elementary step CH2CH(CH2)N* + * → CH2CHCH2* + N* on NiAl(100) with Al termination / rev-vdW-DF2 (remark: this method missed its lab check) / forward barrier Ea,fwd, referenced to the adsorbed reactant 1.10 eV
elementary step CH2OH* + * → CHOH* + H* on Ni2Al3(10-11) with Al termination / RPBE//rev-vdW-DF2 / forward barrier Ea,fwd, referenced to the adsorbed reactant 1.55 eV
decomposition of SiH3OC(CH3)(CHC(CH3)(O))* into SiH2OC(CH3)(CHC(CH3)(O))* and H* on the Ni/Si termination of NiSi(010) (b < a < c axis convention) / rev-vdW-DF2 (remark: this method missed its lab check; a lower, chelated state may have been missed; the barrier may be too low, as DFT didn't follow the whole path) / forward barrier Ea,fwd, referenced to the adsorbed reactant 0.14 eV
scission of surface-bound OC(O)CC(O)O into surface-bound CC(O)O and CO2 on Ir(100) / rev-vdW-DF2 (remark: this method missed its lab check) / forward barrier Ea,fwd, referenced to the adsorbed reactant 1.19 eV
the reaction CHNH2* → NH2* + CH* on Sc/Si-terminated ScSi(010) (axes c < a < b) / rev-vdW-DF2 (remark: this method missed its lab check) / forward barrier Ea,fwd, referenced to the adsorbed reactant 0.57 eV
surface reaction H2(a) → 2 H(a) on ruthenium (0001) precovered with 1.9 Me-amd per square nanometre, 1.59 nm² cell, Me-amd: N,N'-dimethylacetamidinate / rev-vdW-DF2 (remark: this method missed its lab check on clean surfaces' barriers) / forward barrier Ea,fwd, referenced to the adsorbed reactant 0.13 eV / ETS − E(separately adsorbed products) 0.70 eV / energy of the activated complex relative to the reactant in the gas phase -0.36 eV
the reaction AlH(Cp)* → Al(Cp)* + H* on Al/Cu-terminated η2-CuAl(001) (axes b < c < a) / rev-vdW-DF2 (remark: this method missed its lab check) / forward barrier Ea,fwd, referenced to the adsorbed reactant 0.41 eV
*H2O → *OH + *H on Mo(110) predosed with iodine to 6.2 atoms nm⁻², lateral cell area: 1.12 nm² / r2SCAN+rVV10//rev-vdW-DF2 (remark: the same calculation in rev-vdW-DF2 missed its lab check on clean surfaces' barriers) / forward barrier Ea,fwd, referenced to the adsorbed reactant 0.65 eV / ETS − E(separately adsorbed products) 1.89 eV / ETS(covered) − ETS(clean), both relative to the gas phase 0.47 eV
Ti(CH3)Cl3* → Ti(CH3)Cl2* + Cl* on Si-terminated C54-TiSi2(111) with 5.9 I/nm² preadsorbed, lateral cell area: 1.36 nm² / RPBE//rev-vdW-DF2 (remark: an adsorbed state may be short-lived; the layer has a lower arrangement that the search missed; the reactant is unbound in this method, so this means little) / forward barrier Ea,fwd, referenced to the adsorbed reactant 0.64 eV
the reaction AlCl* → Al* + Cl* on Al/Ru-terminated RuAl(110) / r2SCAN+rVV10//rev-vdW-DF2 (remark: the same calculation in rev-vdW-DF2 missed its lab check; the slab's lower magnetic state isn't used) / forward barrier Ea,fwd, referenced to the adsorbed reactant 0.77 eV / energy of the activated complex relative to the reactant in the gas phase -2.77 eV
reaction Ta(HN(CH3)2)(N(CH3)2)4N* → Ta(N(CH3)2)4N* + HN(CH3)2* on N-terminated ε-TaN(10-11) / optB88-vdW//rev-vdW-DF2 (remark: the same calculation in rev-vdW-DF2 missed its lab check) / forward barrier Ea,fwd, referenced to the adsorbed reactant 0.23 eV
CHCCH2O* → CHCCHO* + H* on Co(0001) / optB88-vdW//rev-vdW-DF2 (remark: the same calculation in rev-vdW-DF2 missed its lab check) / forward barrier Ea,fwd, referenced to the adsorbed reactant 0.67 eV
the reaction Zr(cyclo[C(CH3)CHCCHCH])(CH3O)(MeCp)(CH3)* → Zr(CH3O)(MeCp)(CH3)* + cyclo[C(CH3)CHCCHCH]* on Al-terminated D023-ZrAl3(110) / r2SCAN+rVV10//rev-vdW-DF2 (remark: the same calculation in rev-vdW-DF2 missed its lab check) / forward barrier Ea,fwd, referenced to the adsorbed reactant 0.47 eV
Cu(CH3NC(CH2)NCH3)* ⟶ Cu* + CH3NC(CH2)NCH3* over the mixed Al/Cu termination of θ-phase CuAl2(101) / RPBE//rev-vdW-DF2 (remark: the saddle has no imaginary mode on a rigid slab) / forward barrier Ea,fwd, referenced to the adsorbed reactant 0.53 eV
HfH(NH2)F* dissociation to HfH(NH2)* + F* on the HfN(100) surface exposing both Hf and N / optB88-vdW//rev-vdW-DF2 (remark: the same calculation in rev-vdW-DF2 missed its lab check) / forward barrier Ea,fwd, referenced to the adsorbed reactant 1.02 eV
dissociation of adsorbed Mo(C6H6)2 into adsorbed Mo(C6H6) and C6H6 on the Si-terminated (112) surface of tetragonal MoSi2 carrying 19.4 Mo atoms per nm², lateral cell area: 1.65 nm² / r2SCAN+rVV10//rev-vdW-DF2 (remark: the same calculation in rev-vdW-DF2 missed its lab check on clean surfaces' barriers; the surface itself rearranges; an adsorbed state may be short-lived; the barrier may be far too high, as the path may not begin at the reactant's lowest pose; only an estimate, as no saddle converged) / forward barrier Ea,fwd, referenced to the adsorbed reactant 1.92 eV
reaction NiCp(NO)* → Ni(NO)* + (Cp)* on Ni-terminated δ-Ni2Si(100) (axes b < a < c) / r2SCAN+rVV10//rev-vdW-DF2 (remark: the same calculation in rev-vdW-DF2 missed its lab check; an adsorbate's ring lies on the surface, and has nearly left its metal) / forward barrier Ea,fwd, referenced to the adsorbed reactant 1.20 eV
the reaction RuCl2(CO)3* → RuCl(CO)3* + Cl* on Ru/Si-terminated CsCl-type RuSi(110) precovered with 14.4 Si per nm², 0.97 nm² cell / optB88-vdW//rev-vdW-DF2 (remark: the same calculation in rev-vdW-DF2 missed its lab check on clean surfaces' barriers; the surface itself rearranges) / forward barrier Ea,fwd, referenced to the adsorbed reactant 0.60 eV / energy of the activated complex relative to the reactant in the gas phase -1.97 eV / ETS(covered) − ETS(clean), both relative to the gas phase 0.85 eV
reaction Ni(CH2CHCH2)(Cp)* → Ni(Cp)* + CH2CHCH2* on Si-terminated NiSi2(111) precovered with 15.6 Ni per nm², lateral cell area: 1.15 nm² / RPBE//rev-vdW-DF2 (remark: DFT didn't follow the whole path) / forward barrier Ea,fwd, referenced to the adsorbed reactant 0.46 eV / ETS − E(separately adsorbed products) 1.27 eV / energy of the activated complex relative to the reactant in the gas phase 0.12 eV
dissociation of Co(CO)3(NO)* into Co(CO)3* and NO* on the Co/Si-terminated CoSi(100) surface precovered with 13.7 Si atoms per nm², lateral cell area: 1.17 nm² / optB88-vdW//rev-vdW-DF2 (remark: the same calculation in rev-vdW-DF2 missed its lab check on clean surfaces' barriers; an adsorbed state may be short-lived; the surface itself rearranges) / forward barrier Ea,fwd, referenced to the adsorbed reactant 0.23 eV
reaction Hf(N(CH3)2)3(Cp)* → Hf(N(CH3)2)2(Cp)* + N(CH3)2* on Si-terminated HfSi(210) (axes b < c < a) / optB88-vdW//rev-vdW-DF2 (remark: the same calculation in rev-vdW-DF2 missed its lab check; DFT didn't follow the whole path) / forward barrier Ea,fwd, referenced to the adsorbed reactant 0.37 eV / energy of the activated complex relative to the reactant in the gas phase -1.39 eV
the reaction TaBr* → Ta* + Br* on Al-terminated Al3Ta(110) precovered with 6.5 Al per nm², 1.4 nm² cell / rev-vdW-DF2 (remark: this method missed its lab check on clean surfaces' barriers; the barrier may be too high, as the path starts above the reactants' lowest state; the surface itself rearranges) / forward barrier Ea,fwd, referenced to the adsorbed reactant 1.09 eV / ETS(covered) − ETS(clean), both relative to the gas phase -0.35 eV
the reaction Al(C2H5)2(Cp)* → Al(C2H5)(Cp)* + C2H5* on Al/Sc-terminated Al3Sc(111) / optB88-vdW//rev-vdW-DF2 (remark: the same calculation in rev-vdW-DF2 missed its lab check; an adsorbate's ring lies on the surface, and has nearly left its metal) / forward barrier Ea,fwd, referenced to the adsorbed reactant 0.35 eV
the reaction TiCpCl3* → TiCpCl2* + Cl* on Al-terminated Al3Ti(110) precovered with 5.0 C2H5 per nm², 1.4 nm² cell / r2SCAN+rVV10//rev-vdW-DF2 (remark: the same calculation in rev-vdW-DF2 missed its lab check on clean surfaces' barriers; the program warned about an electronic state; the layer rearranges into a higher form than its reference, and a lower one may exist) / forward barrier Ea,fwd, referenced to the adsorbed reactant 0.51 eV / energy of the activated complex relative to the reactant in the gas phase 0.01 eV